First-principles data

a layer of atomic F on the N-terminated ε-TaN(10-11) surface, 9.5 F atoms/nm² by r2SCAN+rVV10 on rescaled rev-vdW-DF2 geometries (remark: the same calculation in rev-vdW-DF2 missed its lab check on pure metals) -> average adsorption energy per F atom relative to HF(g) − ½ H₂(g), negative if exothermic -2.07 eV
adsorbed layer of atomic fluorine on the Sc-terminated ScSi(010) surface, axes c < a < b, 10.3 F atoms/nm² by RPBE on rescaled rev-vdW-DF2 geometries (remark: the same calculation in rev-vdW-DF2 missed its lab check on pure metals) -> average adsorption energy per F atom relative to HF(g) − ½ H₂(g), negative if exothermic -1.73 eV
adsorbed layer of atomic fluorine on the Si-terminated NiSi₂(111) surface, 5.9 F atoms per nm² by r2SCAN+rVV10 on rescaled rev-vdW-DF2 geometries (remark: the same calculation in rev-vdW-DF2 missed its lab check on pure metals) -> average adsorption energy per F atom relative to HF(g) − ½ H₂(g), negative if exothermic -1.51 eV